ordered ZnS0.5Se0.5 in P3m1 (+1% biaxial strain in the (0001) plane) was studied in HSE06@PBE, where its calculated Eg (direct) equals 2.561 eV.

CdZnSn2O6 in R3 (on the lattice of CdZnGe2O6) was studied in HSE06@PBE, where its calculated Eg (direct) equals 3.812 eV.

SiZr2GeO8 in Pmm2 (at 0.5 GPa) was studied in HSE06@PBE, where its calculated Eg (direct) equals 3.124 eV.

Within HSE06@PBE, cubic perovskite CsCdF3 in Pm-3m is found to have a calculated Eg (direct) of 6.728 eV.

Measurements on GeO2 (P3221) find a band gap of 6.6 eV (hexagonal, quartz type). Within DFT (PBE), hexagonal GeO2 is found to have a calculated Eg (direct) of 3.412 eV.

PbSb2O6 in R3 was studied in HSE06 hybrid DFT, where its calculated Eg (direct) equals 2.604 eV.

BaPbSn2O6 in Pmm2 was studied in RPBE, where its calculated Eg (direct) equals 1.872 eV.

SnSi2C3 in I-4m2 was studied in GW (G0W0 from PBE), where its calculated Eg (direct) equals 2.487 eV.

NaHTeO4 in P21/c was studied in PBE0@PBE, where its calculated Eg (direct) equals 5.057 eV.

RbTlBi2O4 in C2 (-1% uniaxial strain along [100]) was studied in HSE06@PBE, where its calculated Eg (direct) equals 3.259 eV.

Within LAK, MgGeNP in P3m1 is found to have a calculated Eg (direct) of 2.743 eV.

Experiment gives CdSe (F-43m) a band gap of 1.7 eV (zincblende, 300 K). Within DFT-LDA, zincblende CdSe in F-43m is found to have a calculated Eg (direct) of 0.373 eV.